N_O in amorphous In-Zn oxide (In:Zn = 2:1), at an O position whose bonds measured 1.96 and 2.04 Å to Zn and 2.13 and 2.20 Å to In before the defect was created / DD-PBE0 (remark: a learned potential made the glass; not checked against measurements, and a related check on crystals missed; one site in one model) / O-vacancy filling reaction energy vs. ½N$_{2}$ (q$_{empty}$ = 0, q$_{filled}$ = -1, E$_{F}$ at CBM, favorable below zero) 0.69 eV / O-vacancy filling reaction energy vs. ½N$_{2}$ (q$_{empty}$ = +2, q$_{filled}$ = -1, E$_{F}$ at CBM, favorable below zero) 0.75 eV
O-site F dopant in amorphous InGaZnO (In/Ga/Zn = 5/1/6), original local environment of the O site: 2 In at 2.03 and 2.09 Å, 2 Zn at 2.05 and 2.44 Å / r2SCAN meta-GGA (remark: a learned potential made the glass; not checked against measurements; one site in one model) / O-vacancy filling reaction energy vs. ½F$_{2}$ (q$_{empty}$ = 0, q$_{filled}$ = +1, E$_{F}$ at CBM, favorable below zero) -4.35 eV / O-vacancy filling reaction energy vs. ½F$_{2}$ (q$_{empty}$ = +2, q$_{filled}$ = +1, E$_{F}$ at CBM, favorable below zero) -4.30 eV
O-site F dopant in low-density a-InGaZnO$_{4}$ (5.53 g/cc), O site originally coordinated by Ga (1.90 Å), two Zn (2.02 and 2.12 Å) and In (2.11 Å) / HSE06 hybrid DFT (remark: a learned potential made the glass; not checked against measurements; one site in one model) / O-vacancy filling reaction energy vs. ½F$_{2}$ (q$_{empty}$ = 0, q$_{filled}$ = +1, E$_{F}$ at CBM, favorable below zero) -4.19 eV / O-vacancy filling reaction energy vs. ½F$_{2}$ (q$_{empty}$ = +2, q$_{filled}$ = +1, E$_{F}$ at CBM, favorable below zero) -4.08 eV
Cl_O in amorphous Ga-Zn oxide (Ga:Zn = 1:1), O site, d(Ga–O) = 1.83, 1.88 Å and d(Zn–O) = 1.99 Å in the defect-free cell / HSE06 hybrid DFT (remark: a learned potential made the glass; not checked against measurements; one site in one model; includes a lasting rearrangement of the glass) / O-vacancy filling reaction energy vs. ½Cl$_{2}$ (q$_{empty}$ = 0, q$_{filled}$ = +1, E$_{F}$ at CBM, favorable below zero) -1.54 eV / O-vacancy filling reaction energy vs. ½Cl$_{2}$ (q$_{empty}$ = +2, q$_{filled}$ = +1, E$_{F}$ at CBM, favorable below zero) -2.95 eV
O-site F dopant in amorphous InGaZnO (In/Ga/Zn = 3/2/1), where the host O had bonds of 1.82 Å to Ga, 1.88 Å to Zn and 2.14 Å to In / HSE06 (relaxed in HSE06) (remark: a learned potential made the glass; not checked against measurements; one site in one model) / O-vacancy filling reaction energy vs. ½F$_{2}$ (q$_{empty}$ = 0, q$_{filled}$ = +1, E$_{F}$ at CBM, favorable below zero) -4.46 eV / O-vacancy filling reaction energy vs. ½F$_{2}$ (q$_{empty}$ = +2, q$_{filled}$ = +1, E$_{F}$ at CBM, favorable below zero) -4.51 eV
N on O's site in amorphous In-Ga-Zn oxide (In:Ga:Zn = 2:1:1), at an O site originally bonded to Zn at 1.97 Å, In at 2.16 Å, In at 2.18 Å, In at 2.26 Å / DD-PBE0 (remark: a learned potential made the glass; not checked against measurements, and a related check on crystals missed; one site in one model) / O-vacancy filling reaction energy vs. ½N$_{2}$ (q$_{empty}$ = 0, q$_{filled}$ = -1, E$_{F}$ at CBM, favorable below zero) 0.10 eV / O-vacancy filling reaction energy vs. ½N$_{2}$ (q$_{empty}$ = +2, q$_{filled}$ = -1, E$_{F}$ at CBM, favorable below zero) -0.32 eV
Cl on O's site in amorphous In-Ga-Zn oxide (In:Ga:Zn = 2:1:2), at an O site originally bonded to Zn at 1.98 Å, In at 2.08 Å, In at 2.09 Å / DD-PBE0 (remark: a learned potential made the glass; not checked against measurements; one site in one model) / O-vacancy filling reaction energy vs. ½Cl$_{2}$ (q$_{empty}$ = 0, q$_{filled}$ = +1, E$_{F}$ at CBM, favorable below zero) -1.62 eV / O-vacancy filling reaction energy vs. ½Cl$_{2}$ (q$_{empty}$ = +2, q$_{filled}$ = +1, E$_{F}$ at CBM, favorable below zero) -2.15 eV
O-site N dopant in amorphous InGaZnO (In/Ga/Zn = 4/2/3), on the oxygen site formerly bound to gallium at 1.88 Å, zinc at 2.05 and 2.06 Å and indium at 2.41 Å / HSE06 (relaxed in HSE06) (remark: a learned potential made the glass; not checked against measurements, and a related check on crystals missed; one site in one model) / O-vacancy filling reaction energy vs. ½N$_{2}$ (q$_{empty}$ = 0, q$_{filled}$ = -1, E$_{F}$ at CBM, favorable below zero) -0.70 eV / O-vacancy filling reaction energy vs. ½N$_{2}$ (q$_{empty}$ = +2, q$_{filled}$ = -1, E$_{F}$ at CBM, favorable below zero) -1.21 eV
O-site F dopant in amorphous InGaZnO (In/Ga/Zn = 1/2/1), O site originally coordinated by two Ga (1.95, 1.98 Å), one Zn (2.03 Å) and one In (2.16 Å) / DD-PBE0 (remark: a learned potential made the glass; not checked against measurements; one site in one model; includes a lasting rearrangement of the glass) / O-vacancy filling reaction energy vs. ½F$_{2}$ (q$_{empty}$ = 0, q$_{filled}$ = +1, E$_{F}$ at CBM, favorable below zero) -3.98 eV / O-vacancy filling reaction energy vs. ½F$_{2}$ (q$_{empty}$ = +2, q$_{filled}$ = +1, E$_{F}$ at CBM, favorable below zero) -5.27 eV
Cl_O in amorphous In-Zn oxide (In:Zn = 1:1), oxygen site, original nearest neighbors: Zn 1.95 Å, In 2.05 Å, In 2.11 Å / DD-PBE0 (remark: a learned potential made the glass; not checked against measurements; one site in one model; includes a lasting rearrangement of the glass) / O-vacancy filling reaction energy vs. ½Cl$_{2}$ (q$_{empty}$ = 0, q$_{filled}$ = +1, E$_{F}$ at CBM, favorable below zero) -1.51 eV / O-vacancy filling reaction energy vs. ½Cl$_{2}$ (q$_{empty}$ = +2, q$_{filled}$ = +1, E$_{F}$ at CBM, favorable below zero) -2.05 eV
O-site N dopant in amorphous InGaZnO (In/Ga/Zn = 1/3/2), site: O, original bonds: O–Ga 1.85 Å, O–Ga 1.87 Å, O–Ga 1.89 Å / DD-PBE0 (remark: a learned potential made the glass; not checked against measurements, and a related check on crystals missed; one site in one model) / O-vacancy filling reaction energy vs. ½N$_{2}$ (q$_{empty}$ = 0, q$_{filled}$ = -1, E$_{F}$ at CBM, favorable below zero) -1.84 eV / O-vacancy filling reaction energy vs. ½N$_{2}$ (q$_{empty}$ = +2, q$_{filled}$ = -1, E$_{F}$ at CBM, favorable below zero) -2.45 eV
N_O in amorphous In-Ga oxide (In:Ga = 2:1), oxygen site, original nearest neighbors: Ga 1.90 Å, In 2.03 Å, In 2.18 Å / r2SCAN meta-GGA (remark: a learned potential made the glass; not checked against measurements, and a related check on crystals missed; one site in one model) / O-vacancy filling reaction energy vs. ½N$_{2}$ (q$_{empty}$ = 0, q$_{filled}$ = -1, E$_{F}$ at CBM, favorable below zero) 1.49 eV / O-vacancy filling reaction energy vs. ½N$_{2}$ (q$_{empty}$ = +2, q$_{filled}$ = -1, E$_{F}$ at CBM, favorable below zero) 2.17 eV
N on O's site in amorphous Ga-Zn oxide (Ga:Zn = 1:5), mean over sites / DD-PBE0 (remark: a learned potential made the glass; not checked against measurements, and a related check on crystals missed) / O-vacancy filling reaction energy vs. ½N$_{2}$ (q$_{empty}$ = 0, q$_{filled}$ = -1, E$_{F}$ at CBM, favorable below zero) -0.25 eV / O-vacancy filling reaction energy vs. ½N$_{2}$ (q$_{empty}$ = +2, q$_{filled}$ = -1, E$_{F}$ at CBM, favorable below zero) -2.04 eV
Cl on O's site in amorphous In-Zn oxide (In:Zn = 1:2), at an O site originally bonded to Zn at 1.95 Å, Zn at 2.03 Å, In at 2.12 Å, In at 2.51 Å / r2SCAN meta-GGA (remark: a learned potential made the glass; not checked against measurements; one site in one model) / O-vacancy filling reaction energy vs. ½Cl$_{2}$ (q$_{empty}$ = 0, q$_{filled}$ = +1, E$_{F}$ at CBM, favorable below zero) -2.89 eV / O-vacancy filling reaction energy vs. ½Cl$_{2}$ (q$_{empty}$ = +2, q$_{filled}$ = +1, E$_{F}$ at CBM, favorable below zero) -2.06 eV
O-site N dopant in amorphous InGaZnO (In/Ga/Zn = 3/1/1), parent site O, CN = 4: Ga (1.87 Å), In (2.18, 2.25, 2.30 Å) / r2SCAN meta-GGA (remark: a learned potential made the glass; not checked against measurements, and a related check on crystals missed; one site in one model) / O-vacancy filling reaction energy vs. ½N$_{2}$ (q$_{empty}$ = 0, q$_{filled}$ = -1, E$_{F}$ at CBM, favorable below zero) 0.18 eV / O-vacancy filling reaction energy vs. ½N$_{2}$ (q$_{empty}$ = +2, q$_{filled}$ = -1, E$_{F}$ at CBM, favorable below zero) 0.49 eV
F_O defect in amorphous Ga$_{2}$O$_{3}$, site: O, original bonds: O–Ga 1.83 Å, O–Ga 1.91 Å, O–Ga 1.92 Å / HISS (remark: a learned potential made the glass; not checked against measurements; one site in one model) / O-vacancy filling reaction energy vs. ½F$_{2}$ (q$_{empty}$ = 0, q$_{filled}$ = +1, E$_{F}$ at CBM, favorable below zero) -3.22 eV / O-vacancy filling reaction energy vs. ½F$_{2}$ (q$_{empty}$ = +2, q$_{filled}$ = +1, E$_{F}$ at CBM, favorable below zero) -5.50 eV